Simulation summary

Within HSEsol, Sr7Sc16TeSe32 [C2/m] is found to have a crystallographic density D_x of 4.46 g/cm^3 and a decomposition energy (negative if stable) of 69 meV/atom.
Within r²SCAN, Bi12SnO20 [I23] is found to have a crystallographic density D_x of 9.06 g/cm^3, a decomposition energy (negative if stable) of 16 meV/atom and an E_coh per atom of 3.98 eV per atom.